Formula; Method; Formation energy (reference: atom in c-Si) [eV]; Reaction energy ΔE for the diffusion step [eV]
silicon moving by the Si(0)-Si(2+)-O route at the boundary of SiO2 with (110)-oriented silicon (entry 25 of model D, Si-Si length 2.35 Å, Si-O-Si angle 134 deg); PET-MAD (a learned potential); 2.56; 0.820